Calculated properties

Compound  Space group  Case  Method  Mean electronic relative permittivity  Long-wavelength refractive index (mean over directions)
HfZr3O8  Pm  -  r2SCAN  5.651  2.377
GeLi$_{2}$S$_{2}$Se$_{2}$Sr  C2, #5  -1% (001) biaxial strain  r²SCAN+D3(BJ)  4.941  2.223
CsLi$_{2}$Mg$_{2}$O$_{4}$Rb  Cm, #8  -  PBEsol  3.375  1.837
NaLuPo2  R-3m  -  r2SCAN  7.728  2.780